Calculated properties

Crystal & Space group & Case & Theory & Remark & Result \\
\hline
a shorted capacitor of polar (Pca21) Hf0.5Zr0.5O2 (001) between Ti-ended TiN(111) electrodes & - & 8 cation planes thick, ordered alloy, rock-salt TiN strained to fit the film, single domain, polarization counted from cubic fluorite, with Al in place of all the outermost cations and 1/2 O removed for each outermost cation at its top interface, polarized toward the top interface & r2SCAN+rVV10 & not checked against measurements; an interface reacted & out-of-plane internal field E_int in the film (positive if parallel to the polarization) -1.9 MV/cm \\
hexagonal InN & - & point defect Ta_In, in the q = +2 charge state & HSE & from a small supercell, whose images affect the defect strongly & smallest eigenvalue of the on-site force-constant matrix of Ta 34.2 eV/Å²; middle eigenvalue of the on-site force-constant matrix of Ta 35.9 eV/Å²; on-site force constant of Ta along the stiffest direction 35.9 eV/Å² \\
Be-doped AlAs (F-43m, 3.4×10²⁰ cm⁻³, 1.56% of Al sites substituted) & - & without spin-orbit coupling, periodic arrangement of neutral dopant atoms, undoped bulk r2SCAN cell dimensions & r²SCAN & the same calculation in HSE06 missed its lab check & optical effective mass of holes m*_opt 0.549 m₀; intraband plasma frequency 0.926 eV \\
wurtzite GaN & P63mc & Ca_Ga-Fe_Ga, charge -1, spin 5/2, about Cs symmetry, nucleus: N with 1 Fe at 1.89 Å, 2 Ga at 1.89 to 1.90 Å and 1 Ca at 2.23 Å, 1.89 Å from the atom with the most spin & r2SCAN on HSE06 geometries & - & ¹⁴N nuclear quadrupole coupling constant -1.87 MHz; net spin within the atom's Voronoi cell 0.271 electrons \\
BBr3 + GeH3 → BBr2 + GeH3Br (abstraction, gas phase) & - & - & transition-state theory with Eckart tunneling on ωB97M-V//ωB97X-D3(BJ) & - & log10 per-collision reaction probability (HPL, 100 °C) -14.6; log10 per-collision reaction probability (HPL, 200 °C) -12.5; log10 per-collision reaction probability (HPL, 300 °C) -11.0; log10 per-collision reaction probability (HPL, 400 °C) -10.0 \\
Ni(CH3C(O)CHC(CH2)O)(acac) adsorbed on Al-terminated NiAl(100) & - & acac: acetylacetonate & optB88-vdW//rev-vdW-DF2 & the same calculation in rev-vdW-DF2 missed its lab check; some starts fell apart, so it may be short-lived & ΔE_form (ref. Ni(s), CH4(g), H2O(g), H2(g)) 3.89 eV \\
rutile GeO2 & P42/mnm & point defect Ru_Ge, charge 0, spin 1, about D2h symmetry, nucleus: Ru with 6 O at 1.95 Å, part of the defect and with the most spin & PBEsol on HSE06 geometries & - & net spin within the atom's Voronoi cell 1.325 electrons \\
Cl(ads) on tetragonal MoSi2(112) with Si termination and 6.5 Br(ads) per nm² already present & - & surface cell area 1.24 nm² & RPBE//rev-vdW-DF2 & the same calculation in rev-vdW-DF2 missed its lab check on clean surfaces; the surface itself rearranges; the layer has a lower arrangement that the search missed & adsorption energy (negative values indicate binding) -2.42 eV; adsorption energy relative to that on the clean surface (positive = destabilized) 1.03 eV \\
single Mo adatom at a triangular-microfacet step edge (B step) on the (111) face of Ag & - & - & r2SCAN+rVV10 & the adatom is metastable, as it's lower once it enters or rearranges the surface & distance to the nearest Ag atom at the step's foot 2.84 Å; Bader net atomic charge at the bottom of the step 0.44 e; absolute Hirshfeld spin magnetic moment at the base of the step 4.27 μ_B \\
elementary step *SiH2Cl2 → *SiHCl2 + *H on Si-terminated C54-TiSi2(111) in the presence of 4.4 preadsorbed CH3CH(CH3)O per nm² & - & surface cell area 1.36 nm² & harmonic transition-state theory on rev-vdW-DF2 & this method missed its lab check on clean surfaces' barriers; the surface itself rearranges; the layer rearranges into a higher form than its reference, and a lower one may exist; an adsorbed state may be short-lived; the layer has a lower arrangement that the search missed; counts from the reactant's rearranged layer; the top may be too high, as its layer is in a higher form than the reactant's; the search may have missed a lower arrangement of the layer; getting through the layer probably has a higher barrier & log10 of the reverse rate constant in s⁻¹ at 300 °C, per site at unit coverages 7.1 \\
a Si dangling bond (backed by three Si) near the interface of SiO2 on Si(001) & - & 0.7 Å into the Si from interface 2, total charge 0, reaction: Si-H → bare Si + H in a nearby bond & r2SCAN + transition-state theory with a kT/h prefactor & one path at one site in one model; the same calculation in HSE06 missed its lab check & decadic logarithm of the forward rate constant in 1/s, corrected for zero-point energy, at 125 °C -14.7; decadic logarithm of the forward rate constant in 1/s, corrected for zero-point energy, at 400 °C -3.2 \\
amorphous SiO2 with a surface OH density of 4.1 nm⁻² & - & C atom (in C12H28HfO4; bonded to H, O and 2 C; C-O 1.41 Å, C-C 1.52 Å; one of 3 alike) of reacted Hf(OiPr)4 (split into C9H21HfO3 (on O) and C3H7O (on Si)), surface concentration Γ = 0.34 nm⁻² & HSE06 ΔSCF on r2SCAN+rVV10 geometries & its lab check passed, but had no case like this; one small patch, and a learned potential made the glass; the surface is metastable, as it has a lower form; other products may be lower & C 1s core ionization energy (relative to the vacuum level of the surface with no adsorbate, calibrated using one experimental peak) 291.75 eV \\
2H-WS2 & - & point defect H_i, μ_tot(q = +1) = 0 μB, μ_tot(q = 0) = 1 μB, q = +1 in a metastable atomic configuration & HISS & from an extrapolated curve; such values missed their lab check & Franck–Condon shift d_FC in charge state 0, from the geometry of charge state +1 0.73 eV \\
Ir(PF3) adsorbed on Si-terminated IrSi(011) (axes b < a < c) with 16.5 Si per nm² adsorbed beforehand & - & surface cell area 1.57 nm² & rev-vdW-DF2 & the surface itself rearranges; the layer rearranges into a higher form than its reference, and a lower one may exist & Bader net charge Q_ads -1.23 e; adsorbate-induced work function change 0.09 eV; highest harmonic vibrational frequency of the adsorbate 830 1/cm \\
gaseous MnCp(CO)(OH2)⁻ & - & quartet, in loosely held pieces, anion of: aqua(carbonyl)(cyclopentadienyl)manganese & ωB97X-D3(BJ) & - & shortest manganese–carbon distance 1.775 Å \\
gas-phase reaction NbCl5(NMe3) → NbCl5 + NMe3 & - & - & PBE0-D3(BJ) & not checked against measurements & ΔS_rxn at 298 K and 1 bar 157 J/(mol K) \\
gas-phase unimolecular decomposition of the Fe(C6H6)(C4H6) cation to the Fe(C4H6) cation and neutral C6H6 & - & ligand: butadiene & ωB97M-V//ωB97X-D3(BJ) & not checked against measurements; the double hybrid and the other functionals disagree & 0 K dissociation energy 2.23 eV \\
InAl3As4 & P-43m & Cu on Al's site, an ordered alloy & DD-RSH-CAM & this method missed its lab check on levels & PL band width W(300 K) for electron capture by the -1 state 0.21 eV \\
a 4-atom Cu cluster on θ-TaN(0001), with a full layer of NH in the places of the next N & - & lowest form found, unreacted with the surface & GGA-PBEsol & the same calculation in r2SCAN+rVV10 missed its lab check; rests on an intact structure that is metastable against reacting with the surface; an idealized termination & binding energy relative to separate adsorbed clusters of 2 and 2 atoms (positive if bound) 1.22 eV \\
Mo3Si & Pm-3n & one extra Mo atom, on a Si site, having kicked out the Si atom & RPBE + defect scattering theory & not checked against measurements; less reliable, as a host atom has left its site & specific residual resistivity (dilute limit) 49.5 μΩ cm per at.% \\
ZrSi2 & Cmcm & free-standing 0.55 nm thick (001) film, 3 atomic layers, 300 K, current along [100] & PBEsol on rescaled r2SCAN geometries & not checked against measurements & width-normalised Sharvin conductance G_Sh/W 5.22 G₀/nm; ballistic conductance per unit cross-sectional area 0.742 ×10¹⁵ S/m²; (G_bal/A)/(G_bal/A)_bulk 2.18; conductivity relative to bulk at the same constant relaxation time 1.91 \\
gaseous Sn(dmamp)2 & - & name: bis(1-dimethylamino-2-methyl-2-propoxo)tin & G0W0@ωB97X-D3(BJ)//ωB97X-D3(BJ) & - & vertical ionization energy from occupied level 1 (counted from the HOMO, degenerate levels as one) 7.3 eV \\
indium substituting for hafnium near the interface of amorphous HfO2 on amorphous InGaZn4O7 & - & depth 1.1 Å in a-HfO2 from interface 2, CN(O) = 6, E_F at the a-InGaZn4O7 VBM, chemical potentials from tetragonal In and hcp Hf & r²SCAN & one site in one model; not checked against measurements & formation energy (q = +1) 6.83 eV; formation energy (q = 0) 7.38 eV \\
4H-SiC & P63mc & Sc on Si's site next to interstitial O, 4H polytype, charge -1, Cs symmetry & HSE06 at r2SCAN's lattice & - & length of the defect's O-C bond 1.400 Å \\
alpha-As2Se3 & - & point defect C_Se, occupying 4e with 2 As neighbours at an average 2.41 Å & DD-RSH-CAM & a lower state may be missing; a further charge may be stable & highest stable charge q 2 e \\
adsorbate-free Mo(110) & - & C atom (bonded to H, 2 C and Co, and to Mo of the surface; one of 2 alike) of intact adsorbed CoCp2, surface concentration Γ = 0.89 nm⁻² & r2SCAN ΔSCF on r2SCAN+rVV10 geometries & its lab check passed, but had no case like this; partly dissociated, with a bond stretched by over 18% & binding energy of the C 1s photoemission line (zero at the Fermi level, calibrated using one measured line) 284.26 eV \\
a regular Si-O bond near the interface of SiO2 on the polar faces of GaN & - & 1.3 Å into the amorphous SiO2 from interface 1, the Ga face, (0001), of GaN against SiO2, total charge 0, reaction: among the atoms of Si-O + HCl, a step that breaks O-H and forms O-H & r²SCAN & one path at one site in one model; not checked against measurements & initial-state energy on the reaction path, measured from the bare neutral site and isolated HCl -1.25 eV; ΔE_FS vs. neutral site + HCl(g) -1.45 eV \\
SiMe3(NMe2) adsorbed on hydroxylated tetragonal SrTiO3(001), SrO-ended, with 3.3 OH that bridge two Sr and 3.3 lattice OH per nm² & - & intact molecule, surface coverage 0.83 nm^-2 & HSE06-D3//r2SCAN+rVV10 & not checked against measurements; the real surface's reconstruction is left out; the surface is metastable, as it has a lower form; a bond of the surface opens & E_ads (negative for stable adsorption) -1.06 eV \\
C2H6 adsorbed on germanium (100)-(2×1) with one OH and one H on every dimer, the OH groups lined up on the same side of the row & - & intact molecule, surface coverage 0.78 nm^-2 & r2SCAN+rVV10 & not checked against measurements & E_ads (negative for stable adsorption) -0.24 eV \\
AlAs & F-43m & [111] compression with full transverse and shear relaxation & r²SCAN & - & lateral strain ε_lat normal to the plane containing the load axis and [1-10] at 0.8% longitudinal compressive strain 0.2 %; lateral strain ε_lat normal to the plane containing the load axis and [1-10] at 2% longitudinal compressive strain 0.4 %; lateral strain ε_lat normal to the plane containing the load axis and [1-10] at 4% longitudinal compressive strain 0.8 %; lateral strain ε_lat normal to the plane containing the load axis and [1-10] at 6% longitudinal compressive strain 1.3 %; lateral strain ε_lat normal to the plane containing the load axis and [1-10] at 8% longitudinal compressive strain 1.8 %; lateral strain ε_lat normal to the plane containing the load axis and [1-10] at 10% longitudinal compressive strain 2.3 % \\
amorphous phase of In-Ga-Zn-O with 2:1:3 cation stoichiometry & - & O atom (bonded to 1 In, 1 Ga and 2 Zn; 2.98 Å from the defect) at an O vacancy (charge +2; the missing O was bonded to 3 In and 1 Zn; nearest metals In at 2.2 Å, Zn at 2.4 Å, In at 2.4 Å, In at 2.5 Å and Zn at 2.8 Å) & LAK on r2SCAN geometries & such values missed their lab check; a learned potential made the glass & ¹⁷O quadrupole coupling C_Q (eQV_zz/h) -2.27 MHz \\
a-InGaZnO4 (cooling rate 3 K/ps) & - & O atom (bonded to 1 In, 1 Ga and 1 Zn at 1.82 to 2.07 Å) (the higher in coupling of 2 such), pristine, quenched model 6 & r2SCAN with semicore states & such values missed their lab check; a learned potential made the glass & ¹⁷O quadrupole coupling C_Q (eQV_zz/h) 5.84 MHz \\